{"formula": "[Si(H₂SiO₄)(H₃SiO₄)(OH)₂]⁻ in aqueous solution", "case": "tetrahedral, singlet, ligand bound by 2 O, protonated at O ×5; ligand, in any protonation state: silicate", "xc": "B3LYP-D4/C-PCM with no outer waters", "bond distance d(O–H) for the H with the most positive atomic charge [Å]": 0.968, "zero point energy EZP [kJ mol⁻¹]": 296.3, "coordination number of Si": 4}
{"formula": "aqueous [Ga(C3H4N2)(OH)(H2O)4]²⁺", "case": "octahedral, singlet, ligand bound by 1 ring N, protonated at ring N; ligand, in any protonation state: imidazole", "xc": "B3LYP-D4/C-PCM with no outer waters", "bond distance d(O–H) for the H with the most positive atomic charge [Å]": 0.973, "zero point energy EZP [kJ mol⁻¹]": 490.2, "coordination number of Ga": 6}
{"formula": "[Co(C₄H₄O₄)(H₂O)₅] in aqueous solution", "case": "octahedral, quartet, ligand bound by 1 carboxyl O; ligand, in any protonation state: succinate", "xc": "B3LYP-D4/C-PCM with no outer waters", "bond distance d(O–H) for the H with the most positive atomic charge [Å]": 0.971, "zero point energy EZP [kJ mol⁻¹]": 540.9, "coordination number of Co": 6}
{"formula": "[MoF₅(OH)]⁻ in aqueous solution", "case": "octahedral, one unpaired electron", "xc": "B3LYP-D4/C-PCM with no outer waters", "bond distance d(O–H) for the H with the most positive atomic charge [Å]": 0.972, "zero point energy EZP [kJ mol⁻¹]": 57.9, "coordination number of Mo": 6}